compound & space group & case & functional & remark & result \\
\hline
HgAg$_2$SiSeS$_3$ & Cm & (11$\bar{1}$) slab & r2SCAN & perhaps lowered by a distortion & E$_{surf}$ 0.32 J m⁻² \\
Pb5Bi2S8 & C2/m & - & r²SCAN+rVV10 & - & net magnetization 0.00 μB/atom \\